Simulation summary

rev-vdW-DF2 run on Li2RuBr6 (R-3) finished: V/N = 24.3 A^3/atom
PET-OMat-S (machine-learned potential) run on CeAs5 (P2_1/m), at 4.5 gigapascals finished: V/N = 21.4 A^3/atom